DFT results

r2SCAN, without spin-orbit coupling, averaged at 300 K, over all directions run on Zn16PbSn7Si8P32 [P-4] finished: mean hole mass = 0.45 mₑ
r2SCAN+rVV10, without spin-orbit coupling, averaged at 300 K, over all directions run on K2Ba3Hf2O5ClF5 [P4/nmm] finished: mean hole mass = 1.74 mₑ
r2SCAN+rVV10, averaged at 300 K run on AlAsO4 [P21/c] finished: mean hole mass = 1.42 mₑ
r2SCAN+rVV10, averaged at 300 K run on Tl2Al(BO3)3 [C2/c] finished: mean hole mass = 3.12 mₑ
r2SCAN+rVV10, without spin-orbit coupling, averaged at 300 K, over all directions run on CsGaSe2-mC16 [C2/c] finished: mean hole mass = 1.89 mₑ
r2SCAN+rVV10, averaged at 300 K run on GeSi2O6 [C2] finished: mean hole mass = 6.03 mₑ
r2SCAN, averaged at 300 K, over all directions run on chalcopyrite BeSiN2 [I-42d] finished: mean hole mass = 1.10 mₑ
r2SCAN, averaged at 300 K, over all directions run on 14H-carborundum finished: mean hole mass = 1.47 mₑ [experiment: SiC (6H, P63mc): hole mass = 1 m_e]
r2SCAN+rVV10, without spin-orbit coupling, averaged at 300 K, over all directions run on KNa2NbS4 [P-421c] finished: mean hole mass = 2.32 mₑ
r2SCAN+rVV10, averaged at 300 K run on GaBrCl2 [Fddd] finished: mean hole mass = 1.49 mₑ
r2SCAN+rVV10, without spin-orbit coupling, averaged at 300 K, over all directions run on CaMgS2 [Fd-3m] finished: mean hole mass = 1.10 mₑ
a calculation of effective masses (r2SCAN on HSE06's structure, without spin-orbit coupling) run on Ca4Al6O13 (C4A3) [I-43m] (remark: or more) finished: mean hole mass = 50.00 mₑ, hole mass in the lightest direction = 50.00 mₑ, hole mass in the heaviest direction = 50 mₑ